DFT results

tungsten sulfide WS2, recoil event initiated on the tungsten sublattice, 2H polytype, 6-fold S-coordinated, 150-atom supercell at 0 K, r2SCAN+rVV10 lattice constants, recoil along [-1 0.5 0.5 0.29], 24° from the nearest bond direction, impact parameter 1.0 Å to the S atom 2.2 Å ahead, single trajectory at a 20.6 eV recoil by DFT-r2SCAN (remark: not checked against measurements) -> energy stored in the relaxed damage 9.57 eV
cubic vanadium carbide VC (space group Fm-3m), F interstitial defect, lowest-energy site, F kicks out C and occupies its site, F coordinated by 6 V and 4 C, host C displaced off-lattice, F referenced to gas-phase F2 by DFT-r2SCAN (remark: not checked against measurements; run without spin, though r2SCAN would give the crystal moments) -> solution energy (without zero-point energy) -0.11 eV, solution energy (with zero-point energy) -0.09 eV
rutile TiO2, Fe-for-Ti substitution, net spin moment: 5 μB for charge -1, 4 μB for charge -2 by HISS (remark: depends on the cell's size; this method missed its lab check) -> transition level above valence band (-1/-2) 2.93 eV, transition level below conduction band (-1/-2) 1.23 eV
InAl3P4 (space group P-43m), Hf on Al's site, an ordered alloy by DD-RSH-CAM (remark: spin-orbit coupling matters here, and is left out; less sure for a partly filled d or f shell; this method missed its lab check) -> transition level above valence band (+1/0) 2.02 eV, transition level below conduction band (+1/0) 0.53 eV
MoOCl4(ads) → MoCl4(ads) + O(ads) on Mo(110) at a CO precoverage of 10.7 nm⁻², cell cross-section 1.12 nm^2 by harmonic transition-state theory on optB88-vdW//rev-vdW-DF2 (remark: the same calculation in rev-vdW-DF2 missed its lab check on clean surfaces' barriers; it may split as it lands; a ligand has nearly left the adsorbed molecule; the layer rearranges into a higher form than its reference, and a lower one may exist; only an estimate, as no saddle converged) -> log10 of the backward rate constant in s⁻¹ (300 °C, per site at unit coverages) -1.8
2H-AlN, Sr-for-Al substitution, charge +2, spin 3/2, about Cs symmetry, nucleus: N with 4 Al at 1.85 to 1.91 Å, 2.78 Å from the atom with the most spin, mean of 2 alike by DFT-HSE06 (remark: the ground state is unsure; the sign means little, as η is near 1) -> quadrupole coupling eQVzz/h of ¹⁴N 0.11 MHz, field-gradient asymmetry η 0.99
intermediate in the aqueous cleavage of the Zn-O bond of Zn(OH)(H2O)2-OIn(OH)2(H2O) (a cluster model of an oxide of In, Ga, Zn or Sn, such as IGZO or ITO) by HF with H3O⁺, 3 further explicit waters, etchant at 1 mol/L, its parts already together, a path on which the metal first binds the new group; at this point: with the bond whole and a new group other than water on the metal by ωB97M-V/SMD//B3LYP-D4 -> Zn-O Wiberg bond order (bond to the leaving group) 0.14, Zn-F Wiberg bond order (new bond) 0.12
In2O3 in the amorphous state, In atom (bonded to 4 O; 3.37 Å from the defect) at an O vacancy holding one H (charge +1; as H on metal; the missing O was bonded to 4 In; nearest metals In at 2.1 Å, In at 2.1 Å, In at 2.4 Å, In at 2.5 Å and In at 3.5 Å) by LAK on r²SCAN geometries (remark: such values missed their lab check, which had only other elements; a learned potential made the glass) -> quadrupole coupling C_Q of ¹¹⁵In 267 MHz
amorphous In-Ga-Zn oxide (In:Ga:Zn = 3:2:1), O atom (neighbours Zn at 1.98 Å (which has 4 O), In at 2.11 Å (6 O), In at 2.12 Å (5 O), Zn at 2.21 Å (5 O)), defect-free, quenched sample 6, 1 eV broadening, energy scale calibrated to ZnO's measured peak by r²SCAN with half a core hole (remark: such values missed their lab check; a learned potential made the glass) -> onset of the O K-edge absorption (where the cross-section reaches 0.25 Mb) 531.06 eV, centroid of the O K-edge absorption (over 528 to 548 eV) 538.67 eV, peak energy of the O K-edge absorption (1st of 4 peaks) 532.6 eV, peak energy of the O K-edge absorption (2nd of 4 peaks) 537.8 eV, peak energy of the O K-edge absorption (3rd of 4 peaks) 541.5 eV, peak energy of the O K-edge absorption (4th of 4 peaks) 543.4 eV
B4 ZnO, Li-for-Zn substitution neighboring a Cu-for-Zn substitution, charge -1, spin 1/2, about Cs symmetry, nucleus: O with 3 Zn at 1.96 to 1.97 Å and 1 Cu at 2.01 Å, 2.01 Å from the atom with the most spin, mean of 2 alike by r²SCAN on HSE06 geometries (remark: the sign means little, as η is near 1) -> quadrupole coupling eQVzz/h of ¹⁷O 0.68 MHz
clean Ir(111) surface, C atom (in a molecule with no bond to the surface; bonded to 3 H and C; one of 4 alike) of intact adsorbed SiH3(NiPr2), adsorption density 0.98 nm⁻² by r²SCAN ΔSCF on r²SCAN+rVV10 geometries (remark: its lab check passed, but had no case like this; at best metastable, as a reacted form is lower) -> core-level C 1s binding energy (from the Fermi level, calibrated to one measured line) 283.50 eV
monoclinic (P21/c) Hf0.5Zr0.5O2 with Si on 3.12% of the cation sites and uncompensated vacancies on 3.12% of the O sites, stress-free, one quasi-random Zr16Hf15SiO62 cell by r²SCAN+rVV10 (remark: not checked against measurements) -> energy relative to the polar Pca21 phase -19.6 meV per formula unit